Simulation summary

HSE06+BSE gives ordered Mg0.8Zn0.2O (R-3m, #166) a binding energy of the lowest Q = 0 exciton of 0.654 eV and a real part of the complex refractive index at 589 nm with excitonic effects of 1.862.
HSE06+BSE predicts that Al1 P1 S4 (I222, #23) has a binding energy of the lowest Q = 0 exciton of 1.038 eV and a real part of the complex refractive index at 589 nm with excitonic effects of 2.241.
HSE06+BSE gives As1 F2 O2 Sb1 (P1, #1) a binding energy of the lowest Q = 0 exciton of 0.771 eV, an excitation energy of the lowest-lying bright excitonic state of 4.176 eV and a real part of the complex refractive index at 589 nm with excitonic effects of 2.060.
HSE06+BSE predicts that NaBaLaBr6 (P3) (remark: doubtful) has a binding energy of the lowest Q = 0 exciton of 1.129 eV, an excitation energy of the lowest-lying bright excitonic state of 4.190 eV and a real part of the complex refractive index at 589 nm with excitonic effects of 1.986.